{"formula": "NaN3", "sg": "I4/mcm, tetragonal", "xc": "r²SCAN", "harmonic mean of the directional hole effective masses [m₀]": 1.500}
{"formula": "CaZnOSe", "sg": "P63mc", "xc": "TM", "harmonic mean of the directional hole effective masses [m₀]": 0.397}
{"formula": "BeCN2", "sg": "I-4m2", "xc": "LDA", "remark": "doubtful", "harmonic mean of the directional hole effective masses [m₀]": 0.731}
{"formula": "AuLaOS", "sg": "Cmme, orthorhombic", "xc": "r²SCAN", "harmonic mean of the directional hole effective masses [m₀]": 0.338}
{"formula": "GaAl3Te6", "sg": "P1, triclinic", "xc": "r²SCAN", "harmonic mean of the directional hole effective masses [m₀]": 0.695, "isotropic shear modulus μ (Hill approximation) [GPa]": 16.76, "modulus of elasticity (Hill average) [GPa]": 41.29, "highest phonon frequency at q = 0 for the cell used in the calculation [cm-1]": 349.4, "mixing energy relative to Al2Te3 and Ga2Te3 in the Imm2 structure [meV atom⁻¹]": 1.195, "Poisson's ratio νH in the Hill approximation": 0.232}
{"formula": "ThMgBr6", "sg": "P-31m, trigonal", "xc": "rVV10", "harmonic mean of the directional hole effective masses [m₀]": 1.550, "isotropic shear modulus μ (Hill approximation) [GPa]": 5.32, "modulus of elasticity (Hill average) [GPa]": 14.18, "elastic stiffness coefficient c11 [GPa]": 22.85, "elastic stiffness coefficient c12 [GPa]": 6.71, "elastic stiffness coefficient c13 [GPa]": 4.10}
{"formula": "CsPN2", "sg": "Fd-3m", "xc": "HSE", "remark": "doubtful", "harmonic mean of the directional hole effective masses [m₀]": 0.667}
{"formula": "Ga2ZnSeSTe2", "sg": "P1, triclinic", "xc": "r2SCAN+D3(BJ)-ATM", "harmonic mean of the directional hole effective masses [m₀]": 0.329}
{"formula": "AgLi3Ge2O6", "sg": "P21, monoclinic", "xc": "r2SCAN+D3(BJ)", "remark": "doubtful", "harmonic mean of the directional hole effective masses [m₀]": 4.154}
{"formula": "InTlThF6", "sg": "P-6, hexagonal", "xc": "GGA-PBEsol", "harmonic mean of the directional hole effective masses [m₀]": 1.366, "highest phonon frequency at q = 0 for the cell used in the calculation [cm-1]": 437.3}
{"formula": "In3AlS4Se2", "sg": "Cm, monoclinic", "xc": "GGA-PBEsol", "harmonic mean of the directional hole effective masses [m₀]": 0.748, "isotropic shear modulus μ (Hill approximation) [GPa]": 12.00, "modulus of elasticity (Hill average) [GPa]": 30.02, "highest phonon frequency at q = 0 for the cell used in the calculation [cm-1]": 449.9, "mixing energy relative to In2S2Se and Al2S2Se in the I41md structure [meV atom⁻¹]": -3.290, "Poisson's ratio νH in the Hill approximation": 0.251}
{"formula": "Al5P3As2", "sg": "Imm2, orthorhombic", "xc": "MVS", "harmonic mean of the directional hole effective masses [m₀]": 0.447}